Task: estimate the LAK on r2SCAN geometries result for an In atom (bonded to 6 O; 3.69 Å from the defect) at an O vacancy with one H 3.1 Å away (charge -1; as H on metal; the missing O was bonded to 4 In; the metals nearest to the vacant site are In at 1.7 Å, In at 1.9 Å, In at 2.2 Å, In at 3.1 Å and In at 3.7 Å) in amorphous indium gallium zinc oxide with an atomic ratio of In:Ga:Zn = 10:1:1 (remark: such values missed their lab check, which had only other elements; a learned potential made the glass; it may ionize in a larger cell; metals trap two of the electrons, and in HSE06 such forms are almost never as stable as charge +1).
Answer: C_Q(¹¹⁵In) 76 MHz

Q: What does PBEsol on HSE06 geometries give for the complex formed by Ti substituting for Hf and S substituting for O in monoclinic hafnium(IV) oxide (charge +1, spin 1/2, on the O site with 3 Hf at a mean 2.08 Å, about C1 symmetry, nucleus: O with 4 Hf at 2.15 to 2.26 Å, 2.89 Å from the atom with the most spin) (remark: this charge is never the stable one)?
A: The ¹⁷O Fermi contact term is -9.60 MHz, the ¹⁷O dipolar hyperfine coupling T (A∥ = a_iso + 2T) is -6.63 MHz, the electric quadrupole interaction constant eQV_zz/h of O-17 is -0.57 MHz and the site spin magnetisation (Voronoi-cell integration) is 0.045 electrons.

Task: estimate the r2SCAN+rVV10 result for the reaction W-O + HBr → W-Br + H-O of one molecule with one W-O bond in amorphous WO3 (at one 1.69 Å bond picked as typical, with the attacked W bonded to 5 O, and the leaving O to 1 W, at the transition state) (remark: a learned potential made the glass; its cells are open ones, with large voids; the attacked bond doesn't fully break).
Answer: imaginary vibrational frequency with the remaining glass atoms frozen 146 cm-1, W(attacked)–O(leaving) distance 1.82 Å, separation between the W under attack and the incoming molecule's Br 3.31 Å, r(Br_mol···H_transferred) 1.90 Å and distance between the leaving O and the transferred H 1.06 Å

Q: What does ωB97M-V/SMD//B3LYP-D4 with no outer waters give for the [Zr(C3H6NO3)(OH)3(H2O)] species in an aqueous medium (distorted octahedral, singlet, ligand bound by 1 amine N and 1 carboxyl O, protonated at alcohol O; ligand, in any protonation state: L-serinate)?
A: The partial charge on Zr from IAO population analysis is 1.70 e, the intrinsic atomic orbital charge on the L-serinate ligand is -0.41 e, the mean IAO charge of the hydroxo ligands is -0.46 e, the aqua ligand charge (IAO) is 0.09 e and the intrinsic atomic orbital (IAO) charge of the most positive hydrogen is 0.428 e.

Q: What does DFT (r2SCAN) give for Rh_i in amorphous MgAl2O4 (q = +1 e, averaged over the simulation cells) (remark: a learned potential made the glass)?
A: The Bader atomic charge of Rh at the TS of the hop is 0.43 e, the total magnetic moment at the transition state of migration is 2 Bohr magnetons, the NN distance of Rh (migration transition state, TS) is 2.20 Å and the host strain energy at the saddle point of the hop is 2.01 eV.

Q: What does DFT (r2SCAN) give for a single quintuple layer of Ga2SSe2 in the α-In2Se3 type with S-Ga-Se-Ga-Se atomic sheets from the bottom (polar form = fourfold metal below, uniform switching path, fixed lattice constants) (remark: not checked against measurements)?
A: The polar-to-reversed switching barrier is 76.72 meV per 5-atom cell and the back-switching barrier from the reversed form is 46.49 meV per 5-atom cell.

Task: estimate the DFT (PBEsol) result for diffusion of the pair of substitutional Al and a vacancy on Si sites in bulk tetragonal MoSi2 (remark: the same calculation in r2SCAN missed its lab check).
Answer: energy barrier for migration 0.62 eV

Q: What does r2SCAN with HSE06 band edges give for Re substituting for Zn in ZnMgO2 (Pmc2_1) (alloy with ordered site occupancies) (remark: spin-orbit coupling matters here, and is left out; less sure for a partly filled d or f shell; a charge may not be stable; an unsure finite-size correction; the host's gap may be too narrow)?
A: The E(4+/3+) - E_VBM is 0.07 eV and the E_CBM - E(4+/3+) is 3.79 eV.

Task: estimate the LAK on r2SCAN geometries result for MgZnO2:Cl (space group Pmc2₁) with Cl substituting 6.25% of O, [Cl_O] = 2.6×10²¹ cm⁻³ (ordered alloy, periodic array of neutral dopants, site beside 2 Mg and 2 Zn, at the undoped r2SCAN lattice, site symmetry m, no spin-orbit coupling) (remark: not checked against measurements; another form is close in energy, and other methods may prefer it).
Answer: EF − EC (rigid-band approximation, undoped host at the same electron concentration) 1.553 eV and Fermi-level DOS of the undoped crystal in the rigid-band approximation (RBA) at the same electron density n 3.4e+21 per eV per cm³

Q: What does rev-vdW-DF2 on r2SCAN+rVV10 geometries give for the reaction Ge-Ge + NH3 → Ge-NH2 + H-Ge of one molecule with one Ge-Ge bond in amorphous-phase GeSe (at a 2.64 Å bond chosen as representative, where the Ge under attack is bound to 2 Se and 1 Ge and the departing Ge to 2 Se and 2 Ge, the latter's back bonds at 109°, 111° and 131° to the bond) (remark: barely checked against measurements; a learned potential made the glass; other bonds change too; probably about 0.2 eV too low, to judge by coupled cluster on molecules; includes a lasting rearrangement of the glass)?
A: The reaction barrier measured from the free molecule and the empty glass is 2.33 eV.

Task: estimate the HSE06+D3(BJ) result for a Mo vacancy near the interface of amorphous HfO2 on monolayer MoS2 (3.1 Å into the monolayer MoS2 from interface 2, at a site bonded to 6 S) (remark: one site in one model; a broken-symmetry spin state).
Answer: net magnetic moment (spin only) in charge state +3 1 Bohr magnetons, shortest S···S separation across the vacancy, charge state +3 2.05 Å and Hirshfeld spin population of the most spin-polarized atom, S, charge state +3 0.50 Bohr magnetons

Task: estimate the DFT (r2SCAN) result for Hf-site Mg near the a-HfO2/a-InGaZn4O7 interface (interface 1, depth 0.7 Å into a-HfO2, 5 oxygen neighbors) (remark: one site in one model; a metastable level in HSE06; not converged with the cell's size; the same calculation in HSE06 missed its lab check).
Answer: Et − Ev (-1/-2), a-InGaZn4O7 0.74 eV

Q: What does DFT (r2SCAN) give for an O atom (bonded to 3 In and 1 Zn; 3.86 Å from the defect) at an O vacancy holding two H (charge 0; as two H on metals; the missing O was bonded to 4 In; nearest metals In at 1.7 Å, In at 2.4 Å, In at 2.4 Å, In at 2.8 Å and Zn at 3.7 Å) in amorphous indium zinc oxide with an atomic In:Zn ratio of 2:1 (remark: such values missed their lab check; a learned potential made the glass; includes a lasting rearrangement of the glass)?
A: The oxygen-17 quadrupolar coupling C_Q is 3.46 MHz and the quadrupolar asymmetry is 0.77.

Q: What does hybrid DFT (HSE06) give for K substituting for Ga in wurtzite gallium mononitride (P6_3mc) (charge +1, spin 3/2, about Cs symmetry, nucleus: K with 5 N at 2.36 to 3.20 Å, part of the defect, 2.36 Å from the atom with the most spin) (remark: a state with opposed spins is lower; the ground state is unsure; the isotropic part lacks core polarization)?
A: The ³⁹K hyperfine tensor eigenvalue smallest in magnitude is 15.0 MHz, the second-largest-magnitude principal hyperfine constant of ³⁹K is 19.2 MHz and the ³⁹K hyperfine coupling, principal component largest in absolute value is 19.7 MHz.

Q: What does RPBE give for a single Au adatom at a close-packed step of Nb(110) (remark: the slab's magnetism may be an artefact)?
A: The relative energy of the lower-edge step site (terrace = 0) is -0.245 eV.

Q: What does HSE06 ΔSCF on r2SCAN+rVV10 geometries give for a Xe atom (in FXe; bonded to F, and to O of the surface) of reacted XeF2 (split into FXe (on O) and F (on Zn)) on fluorinated wurtzite ZnO(10-10), with 11.9 F per nm² (coverage 0.75 per nm²) (remark: not checked against measurements; the surface is metastable, as it has a lower form; other products may be lower; less sure, as electrons probably drifted into a level that the hole pulls down)?
A: The XPS chemical shift of Xe 3d5/2 vs. Xe bonded to 2 F in XeF2(g) is -1.26 eV.

Task: estimate the transition-state theory on r2SCAN+rVV10 result for the etch step (*O)2SiF2 + HF(g) → (*O)SiF3 + *OH (HF breaking the Si-O back bond, with a neighbouring group of the surface as the proton's relay; once the site has reacted with 1 HF) on amorphous SiO2 surface bearing 1.4 free OH groups per square nanometer (Si site, starting coordination 2 F (1.58, 1.58 Å) + 2 O (1.59, 1.60 Å), rupture of the 1.60 Å bond, lateral cell area 1.45 nm²) (remark: this method missed its lab check on barriers; in some methods the barrier is that of a needless saddle; one patch of a glass that a learned potential made; one site of one small amorphous model; other bonds change too; the surface is metastable, as it has a lower form).
Answer: log₁₀ of the surface reaction rate constant k (s⁻¹) from the adsorbed state at 25 °C -9.7, log₁₀ of the surface reaction rate constant k (s⁻¹) from the adsorbed state at 250 °C 0.0 and log₁₀ of the surface reaction rate constant k (s⁻¹) from the adsorbed state at 600 °C 5.2

Task: estimate the r2SCAN with half a core hole result for an O atom (neighbours Ga at 1.90 Å (which has 5 O), Zn at 1.90 Å (4 O), Zn at 1.95 Å (4 O)) in amorphous gallium zinc oxide with an atomic Ga:Zn ratio of 2:1 (defect-free, melt-quenched sample 2, broadened by 1 eV, energy scale aligned to the experimental peak of ZnO) (remark: such values missed their lab check; a learned potential made the glass).
Answer: oxygen K-edge XAS onset (0.25 Mb cross-section threshold) 531.88 eV, intensity-weighted mean energy of the O K-edge absorption (528–548 eV) 538.92 eV, location of the 1st of 3 maxima in the O K-edge absorption cross-section 535.7 eV, O K-edge absorption peak energy (2nd of 3 peaks) 538.9 eV and energy position of peak 3 of 3 in the O K-edge absorption spectrum 544.6 eV

Task: estimate the B3LYP-D4/C-PCM result for Si–N bond cleavage in SiF3-N(CH3)2 (a cluster model of SiCN) by HF in aqueous solution (3 additional explicit water molecules, 1 M etchant, associative mechanism) (remark: this method missed its lab check; rough, as its top isn't a saddle; ωB97M-V's Si-N barriers are far below those from measured etch rates).
Answer: ΔG at 25 °C from the lower to the upper of the two points defining the ωB97M-V barrier 63.2 kJ mol⁻¹

Task: estimate the BEEF-vdW on rev-vdW-DF2 geometries result for an ordered monolayer of the thiol C12H10S (R-SH → RS* + ½ H2, R = biphenyl-4-yl) on bare Ni(111) substrate (areal density 4.81 nm⁻², 2-molecule supercell) (remark: not checked against measurements).
Answer: reaction energy per molecule relative to the uncoated surface and gas-phase molecules (negative = favorable) -1.52 eV and substrate workfunction (WF) before SAM deposition 5.27 eV

Q: What does RPBE give for one Hf adatom at the A step of Co(0001), the step with a square microfacet?
A: The relative energy of the lower-edge step site (terrace = 0) is -0.696 eV.

Q: What does ωB97M-V//ωB97X-D3(BJ) give for the gas-phase ligand exchange BH(CH3)2 + SiH4 → BH2CH3 + SiH3CH3?
A: The Eckart tunnelling factor κ at 100 °C for the highest TS is 1, the Eckart tunnelling factor κ at 200 °C for the highest TS is 1, the Eckart tunnelling factor κ at 300 °C for the highest TS is 1 and the Eckart tunnelling factor κ at 400 °C for the highest TS is 1.

Q: What does r2SCAN-D4//ωB97X-D3(BJ) give for an intermediate species in the vapor-phase ligand exchange of GaH(C2H5)2 with BH3 producing GaH2(C2H5) and BH2CH2CH3 (singlet, with both the reactant and the product bonds) (remark: not checked against measurements)?
A: The ΔH(298 K) relative to separated reactants is -130.6 kJ mol⁻¹.

Task: estimate the transition-state theory with Eckart tunneling on PW6B95-D3(BJ)//ωB97X-D3(BJ) result for the gas-phase ligand exchange Cu(acac)2 + Al(CH3)3 → Cu(acac)(CH3) + Al(acac)(CH3)2 (acac: acetylacetonate) (remark: not checked against measurements; overstated, as the saddle lies below the reactants).
Answer: log₁₀ of the rate coefficient in cm³ molecule⁻¹ s⁻¹ at 100 °C in the high-pressure limit -15.1, log₁₀ of the rate coefficient in cm³ molecule⁻¹ s⁻¹ at 200 °C in the high-pressure limit -15.3, log₁₀ of the rate coefficient in cm³ molecule⁻¹ s⁻¹ at 300 °C in the high-pressure limit -15.3 and log₁₀ of the rate coefficient in cm³ molecule⁻¹ s⁻¹ at 400 °C in the high-pressure limit -15.3